{"compound": "IrCuZnGa", "system": "(100) film, about 10 Å thick, with Au for the outermost Cu", "method": "HSE", "theoretical bandgap energy [eV]": 0.00}
{"compound": "Co4Al5Si(010) slab", "space_group": "C2/m", "system": "4.0-Å-thick slab", "method": "HSE", "work function φ [eV]": 4.51}
{"compound": "CaSn2Te3(010) slab", "space_group": "Immm", "system": "9.4-Å-thick slab", "method": "HSE", "IP [eV]": 4.35}
{"compound": "Cu2AlGaO4", "space_group": "Imm2", "method": "r²SCAN", "mean atomic volume [Å³ per atom]": 10.4}
{"compound": "MgLaNi2As2", "space_group": "C2/m", "system": "cadmium on the magnesium site (CdMg), 1-in-4 replacement", "method": "PET-OMat-S (machine-learned potential)", "substitutional energy [eV]": 1.34}
{"compound": "PdFeCl4", "space_group": "I-4", "method": "LDA", "largest on-site spin moment [Bohr magnetons]": 3.454}
{"compound": "SrLaRu2Si2", "space_group": "P4mm", "system": "neutral ruthenium-on-lanthanum antisite defect (RuLa), 24-atom simulation cell, with respect to the elemental phases", "method": "r2SCAN+SOC", "E_f [eV]": 4.02}
{"compound": "half-Heusler NiMnSb", "space_group": "F-43m", "system": "neutral antimony monovacancy (VSb), 24-atom simulation cell, with respect to the elemental phases", "method": "GGA-PBEsol", "E_f [eV]": 4.21}
{"compound": "Y8PSe4S3", "space_group": "R-3m", "system": "neutral selenium self-interstitial (Se_i), 32-atom simulation cell, with respect to the elemental phases", "method": "TM", "remark": "doubtful: it includes the strain energy of another functional's geometry", "E_f [eV]": 2.44}
{"compound": "Sc10Bi5Sb3Te2", "space_group": "Amm2", "method": "GGA-PBEsol", "E_f [eV/atom]": -0.90}
{"compound": "SnSiGe2", "space_group": "Imm2", "system": "(110) surface, 11.8 Å film, hydrogen-capped", "method": "TASK", "IP [eV]": 4.55}
{"compound": "In3AlN2As2", "space_group": "Cm", "system": "(010) surface, 7.3 Å film", "method": "HSE", "IP [eV]": 5.09}
{"compound": "Li2BaSrBi2(11-20) slab", "space_group": "P-3m1", "system": "9.9-Å-thick slab", "method": "HSE", "theoretical bandgap energy [eV]": 1.05}
{"compound": "SrAu2In", "space_group": "P63/mmc", "system": "neutral gold monovacancy (VAu), supercell size: 32 atoms", "method": "GGA-PBEsol", "DOS near EF (about ±0.4 eV) [states/eV per atom]": 0.483}
{"compound": "FeZn6", "space_group": "Fm-3m", "system": "nickel on the iron site (NiFe), 1-in-4 replacement", "method": "GGA-PBEsol", "unit-cell parameter a [Å]": 7.339, "doped-site bond distance d_avg, averaged over the 12 nearest neighbours [Å]": 2.606, "relative change in mean atomic volume [%]": 0.289}
{"compound": "PdAl2", "space_group": "Fm-3m", "system": "titanium on the aluminum site (TiAl), 1-in-32 replacement", "method": "HSE", "remark": "doubtful", "substitutional energy [eV]": 0.98}